Relaxed structures from a DFT study of these cases, among others:
- the reaction 1/2 Cl2(g) → Cl(surface) on initially bare Al(111), after adsorbing 1.2 Cl per nm²
- the reaction Cl(g) → Cl(surface) on initially bare Al(111), after adsorbing 1.2 Cl per nm²
- the reaction HCl(g) → Cl(surface) + 1/2 H2(g) on initially bare Al(111), after adsorbing 1.2 Cl per nm²
- the removal of one surface atom as AlCl(g) on initially bare Al(111), after adsorbing 1.2 Cl per nm²
- the removal of one surface atom as Al(g) on bare Al(111)
- the reaction 1/2 Cl2(g) → Cl(surface) on initially bare Al(111), after adsorbing 3.6 Cl per nm²
- the reaction Cl(g) → Cl(surface) on initially bare Al(111), after adsorbing 3.6 Cl per nm²
- the reaction HCl(g) → Cl(surface) + 1/2 H2(g) on initially bare Al(111), after adsorbing 3.6 Cl per nm²

They can include metastable forms and reference structures, such as a clean host or a free molecule. Learned potentials proposed many of the starting structures, and made any amorphous part.

The surface at one coverage (Al60Cl), relaxed in r2SCAN+rVV10 with the first 24 atoms held:
61
Lattice="9.7696 0 0 -4.8848 8.4608 0 0 0 29" pbc="T T F"
Al 3.256 0 2
Al 8.141 0 2
Al 0.814 1.41 2
Al 5.699 1.41 2
Al -1.628 2.82 2
Al 3.256 2.82 2
Al 0.814 4.23 2
Al 5.699 4.23 2
Al -1.628 5.641 2
Al 3.256 5.641 2
Al -4.071 7.051 2
Al 0.814 7.051 2
Al 1.628 0 4.303
Al 6.513 0 4.303
Al -0.814 1.41 4.303
Al 4.071 1.41 4.303
Al 1.628 2.82 4.303
Al 6.513 2.82 4.303
Al -0.814 4.23 4.303
Al 4.071 4.23 4.303
Al -3.256 5.641 4.303
Al 1.628 5.641 4.303
Al -0.814 7.051 4.303
Al 4.071 7.051 4.303
Al 9.767 -0.001 6.612
Al 2.435 1.409 6.628
Al 7.328 1.408 6.611
Al -0.001 2.819 6.609
Al 4.881 2.82 6.618
Al -2.438 4.223 6.627
Al 2.443 4.232 6.616
Al 0.001 5.642 6.617
Al 4.884 5.635 6.618
Al -2.44 7.046 6.619
Al 2.444 7.053 6.627
Al -0.003 8.458 6.618
Al 5.691 1.406 8.924
Al 3.251 2.819 8.936
Al 0.817 4.234 8.92
Al 5.701 4.223 8.938
Al -1.626 5.634 8.936
Al 3.258 5.643 8.933
Al 5.701 7.042 8.926
Al 0.815 7.053 8.934
Al -1.635 8.458 8.939
Al 8.152 0.019 8.956
Al 0.788 1.407 8.957
Al 8.153 2.796 8.956
Al 6.499 0 11.255
Al 4.068 1.409 11.289
Al 1.638 2.831 11.255
Al 6.497 2.822 11.258
Al -0.809 4.243 11.256
Al 4.072 4.23 11.289
Al -3.254 5.636 11.29
Al 1.629 5.643 11.276
Al 4.079 7.038 11.257
Al -0.814 7.051 11.29
Al -3.248 8.448 11.264
Al 8.953 1.412 11.64
Cl -0.817 1.43 13.823

The surface at one coverage (Al60Cl3), relaxed in r2SCAN+rVV10 with the first 24 atoms held:
63
Lattice="9.7696 0 0 -4.8848 8.4608 0 0 0 29" pbc="T T F"
Al 3.256 0 2
Al 8.141 0 2
Al 0.814 1.41 2
Al 5.699 1.41 2
Al -1.628 2.82 2
Al 3.256 2.82 2
Al 0.814 4.23 2
Al 5.699 4.23 2
Al -1.628 5.641 2
Al 3.256 5.641 2
Al -4.071 7.051 2
Al 0.814 7.051 2
Al 1.628 0 4.303
Al 6.513 0 4.303
Al -0.814 1.41 4.303
Al 4.071 1.41 4.303
Al 1.628 2.82 4.303
Al 6.513 2.82 4.303
Al -0.814 4.23 4.303
Al 4.071 4.23 4.303
Al -3.256 5.641 4.303
Al 1.628 5.641 4.303
Al -0.814 7.051 4.303
Al 4.071 7.051 4.303
Al 0.001 0.003 6.599
Al 4.891 0.011 6.624
Al 2.442 1.404 6.607
Al 7.316 1.419 6.641
Al -0.024 2.82 6.632
Al 4.883 2.811 6.609
Al -2.44 4.234 6.613
Al 2.427 4.224 6.618
Al -0.004 5.645 6.604
Al 4.888 5.636 6.624
Al -2.423 7.054 6.611
Al 2.436 7.055 6.599
Al 8.131 0.002 8.931
Al 0.844 1.396 8.924
Al 3.277 2.8 8.93
Al 0.807 4.224 8.932
Al 5.721 4.2 8.934
Al -1.622 5.623 8.919
Al 3.245 5.634 8.902
Al 0.8 7.022 8.916
Al -4.061 7.055 8.897
Al -1.619 8.45 8.925
Al 5.696 1.422 9.021
Al 8.124 2.833 9.029
Al -0.768 1.352 11.226
Al 4.045 4.303 11.177
Al 6.468 5.697 11.174
Al 4.073 7.047 11.239
Al 1.652 8.395 11.219
Al 1.661 0.011 11.276
Al 1.665 2.808 11.275
Al 1.6 5.621 11.274
Al -0.824 7.01 11.272
Al 4.108 1.379 11.392
Al -0.814 4.193 11.389
Al 7.179 1.63 13.306
Cl 4.955 2.029 13.643
Cl -1.837 3.759 13.633
Cl 7.841 0.493 14.961

The surface at one coverage (Al60Cl4), relaxed in r2SCAN+rVV10 with the first 24 atoms held:
64
Lattice="9.7696 0 0 -4.8848 8.4608 0 0 0 29" pbc="T T F"
Al 3.256 0 2
Al 8.141 0 2
Al 0.814 1.41 2
Al 5.699 1.41 2
Al -1.628 2.82 2
Al 3.256 2.82 2
Al 0.814 4.23 2
Al 5.699 4.23 2
Al -1.628 5.641 2
Al 3.256 5.641 2
Al -4.071 7.051 2
Al 0.814 7.051 2
Al 1.628 0 4.303
Al 6.513 0 4.303
Al -0.814 1.41 4.303
Al 4.071 1.41 4.303
Al 1.628 2.82 4.303
Al 6.513 2.82 4.303
Al -0.814 4.23 4.303
Al 4.071 4.23 4.303
Al -3.256 5.641 4.303
Al 1.628 5.641 4.303
Al -0.814 7.051 4.303
Al 4.071 7.051 4.303
Al 2.449 1.407 6.615
Al 7.334 1.408 6.625
Al -0.002 2.825 6.61
Al 4.886 2.813 6.606
Al 2.425 4.236 6.628
Al 7.323 4.223 6.608
Al -0.002 5.639 6.599
Al 4.873 5.643 6.617
Al -2.442 7.042 6.631
Al 2.442 7.059 6.605
Al 0.009 8.46 6.611
Al 4.885 8.458 6.603
Al 0.812 1.415 8.909
Al 5.712 1.402 8.915
Al -1.616 2.84 8.938
Al 3.267 2.82 8.927
Al 5.691 4.222 8.929
Al -1.621 5.618 8.938
Al 0.824 7.038 8.904
Al 5.679 7.043 8.939
Al 3.265 8.45 8.928
Al -1.616 8.455 8.912
Al 0.794 4.252 8.982
Al 3.254 5.645 8.96
Al 1.619 0.033 11.242
Al -0.817 1.433 11.218
Al 4.086 1.398 11.235
Al 1.656 2.81 11.211
Al 6.536 2.796 11.227
Al -3.248 5.653 11.235
Al -0.841 7.062 11.201
Al 1.614 8.435 11.24
Al 4.118 4.215 11.418
Al 1.627 5.627 11.358
Al 4.072 7.061 11.41
Cl 1.139 5.505 13.943
Cl 4.209 3.898 14.106
Cl 4.095 7.356 14.088
Al 3.108 5.594 14.894
Cl 2.967 5.611 16.968

The surface at one coverage (Al60Cl6), relaxed in r2SCAN+rVV10 with the first 24 atoms held:
66
Lattice="9.7696 0 0 -4.8848 8.4608 0 0 0 29" pbc="T T F"
Al 3.256 0 2
Al 8.141 0 2
Al 0.814 1.41 2
Al 5.699 1.41 2
Al -1.628 2.82 2
Al 3.256 2.82 2
Al 0.814 4.23 2
Al 5.699 4.23 2
Al -1.628 5.641 2
Al 3.256 5.641 2
Al -4.071 7.051 2
Al 0.814 7.051 2
Al 1.628 0 4.303
Al 6.513 0 4.303
Al -0.814 1.41 4.303
Al 4.071 1.41 4.303
Al 1.628 2.82 4.303
Al 6.513 2.82 4.303
Al -0.814 4.23 4.303
Al 4.071 4.23 4.303
Al -3.256 5.641 4.303
Al 1.628 5.641 4.303
Al -0.814 7.051 4.303
Al 4.071 7.051 4.303
Al 0.01 0.008 6.605
Al 2.441 1.418 6.644
Al 7.329 1.411 6.61
Al 0 2.812 6.629
Al 4.86 2.827 6.628
Al 2.444 4.23 6.619
Al 7.317 4.217 6.598
Al 0.008 5.627 6.623
Al 4.876 5.648 6.589
Al 2.45 7.047 6.593
Al -2.441 7.058 6.602
Al -0.009 8.454 6.595
Al 5.711 1.395 8.885
Al 5.68 4.246 8.912
Al -1.665 5.639 8.879
Al 3.271 5.636 8.895
Al 0.825 7.045 8.875
Al 5.678 7.018 8.888
Al 3.257 8.427 8.875
Al 3.239 0.032 8.971
Al 0.819 1.412 9.009
Al -1.596 2.816 8.967
Al 3.234 2.841 9.048
Al 0.825 4.205 8.965
Al 6.507 0.001 11.213
Al 8.91 1.331 11.24
Al 6.488 2.82 11.177
Al -0.796 4.311 11.237
Al 1.645 5.682 11.167
Al -0.779 7.024 11.16
Al -3.314 8.366 11.226
Al 4.157 1.418 11.266
Al 4.081 4.267 11.374
Al 6.52 5.626 11.386
Al 4.052 7.042 11.355
Cl 2.597 1.061 12.995
Cl -0.265 2.864 12.976
Cl 3.757 4.036 13.958
Cl -2.916 5.614 14.031
Cl 3.933 7.489 14.173
Al 4.853 5.68 14.901
Cl 4.882 5.486 16.971

The surface at one coverage (Al60Cl9), relaxed in r2SCAN+rVV10 with the first 24 atoms held:
69
Lattice="9.7696 0 0 -4.8848 8.4608 0 0 0 29" pbc="T T F"
Al 3.256 0 2
Al 8.141 0 2
Al 0.814 1.41 2
Al 5.699 1.41 2
Al -1.628 2.82 2
Al 3.256 2.82 2
Al 0.814 4.23 2
Al 5.699 4.23 2
Al -1.628 5.641 2
Al 3.256 5.641 2
Al -4.071 7.051 2
Al 0.814 7.051 2
Al 1.628 0 4.303
Al 6.513 0 4.303
Al -0.814 1.41 4.303
Al 4.071 1.41 4.303
Al 1.628 2.82 4.303
Al 6.513 2.82 4.303
Al -0.814 4.23 4.303
Al 4.071 4.23 4.303
Al -3.256 5.641 4.303
Al 1.628 5.641 4.303
Al -0.814 7.051 4.303
Al 4.071 7.051 4.303
Al 4.884 0.016 6.594
Al 2.447 1.433 6.599
Al 7.323 1.406 6.612
Al -0.025 2.814 6.608
Al 4.874 2.822 6.627
Al 2.451 4.228 6.607
Al -0.023 5.638 6.588
Al 4.898 5.625 6.61
Al -2.434 7.047 6.585
Al 2.458 7.033 6.607
Al -4.869 8.46 6.587
Al 7.313 4.22 6.651
Al -4.081 7.077 8.843
Al 0.808 7.053 8.838
Al 3.24 0 8.853
Al 8.168 -0.001 8.897
Al 0.815 1.414 8.901
Al 0.836 4.221 8.872
Al -1.635 5.615 8.927
Al 5.688 1.449 8.962
Al 3.276 2.838 9.028
Al 8.117 2.791 9.027
Al 5.692 4.234 9.038
Al 3.288 5.623 8.952
Al 1.552 5.675 11.118
Al -0.805 7.089 11.123
Al 1.617 8.413 11.125
Al 4.062 1.352 11.23
Al -0.757 4.201 11.234
Al -3.225 5.751 11.169
Al -3.242 8.455 11.232
Al 1.621 2.798 11.344
Al 4.065 6.961 11.329
Al 8.983 1.315 11.361
Cl -2.381 4.48 12.929
Cl 4.81 2.254 13.295
Cl 4.213 6.361 13.724
Cl 8.553 1.364 13.889
Cl 1.7 3.361 13.859
Cl -2.564 8.425 14.379
Cl 1.067 7.531 14.527
Al 3.106 1.907 14.715
Al 3.119 7.922 14.878
Cl 3.743 2.429 16.616
Cl 3.81 7.941 16.835

The surface at one coverage (Al60Cl12), relaxed in r2SCAN+rVV10 with the first 24 atoms held:
72
Lattice="9.7696 0 0 -4.8848 8.4608 0 0 0 29" pbc="T T F"
Al 3.256 0 2
Al 8.141 0 2
Al 0.814 1.41 2
Al 5.699 1.41 2
Al -1.628 2.82 2
Al 3.256 2.82 2
Al 0.814 4.23 2
Al 5.699 4.23 2
Al -1.628 5.641 2
Al 3.256 5.641 2
Al -4.071 7.051 2
Al 0.814 7.051 2
Al 1.628 0 4.303
Al 6.513 0 4.303
Al -0.814 1.41 4.303
Al 4.071 1.41 4.303
Al 1.628 2.82 4.303
Al 6.513 2.82 4.303
Al -0.814 4.23 4.303
Al 4.071 4.23 4.303
Al -3.256 5.641 4.303
Al 1.628 5.641 4.303
Al -0.814 7.051 4.303
Al 4.071 7.051 4.303
Al 9.746 0.008 6.567
Al 2.438 1.428 6.604
Al 7.333 1.395 6.586
Al 0.009 2.842 6.598
Al 4.874 2.807 6.595
Al -2.437 4.239 6.605
Al 2.44 4.227 6.616
Al 0.02 5.64 6.631
Al 4.86 5.638 6.604
Al -2.434 7.048 6.569
Al 2.449 7.044 6.645
Al 0.008 8.44 6.61
Al 3.235 0.039 8.843
Al -4.056 7.075 8.806
Al 0.777 1.396 8.869
Al 5.713 1.403 8.909
Al 8.124 2.795 8.869
Al 5.656 4.22 8.881
Al -1.577 5.652 8.906
Al 8.105 0.002 8.968
Al 3.233 2.842 9
Al 0.852 4.236 9.006
Al 3.241 5.646 9.037
Al 0.817 7.059 9.024
Al 6.497 5.639 11.019
Al 4.135 7.075 11.144
Al 4.125 1.361 11.207
Al 1.591 2.66 11.234
Al 6.47 2.899 11.217
Al -0.793 4.149 11.215
Al -0.882 7.105 11.174
Al 8.939 1.384 11.303
Al -3.265 8.392 11.319
Cl -0.195 5.721 12.878
Cl 3.286 6.609 13.255
Cl 2.334 3.256 13.59
Cl 8.622 1.456 13.841
Cl 6.081 3.967 13.912
Cl -3.276 7.814 13.984
Al 4.441 8 14.622
Cl 4.876 0.778 14.687
Al 5.616 2.58 15.516
Al 1.886 3.413 15.762
Cl 0.823 5.16 16.146
Cl 3.886 7.399 16.518
Cl 1.167 1.622 16.572
Cl 3.955 3.687 16.609
Cl 7.129 2.45 16.942
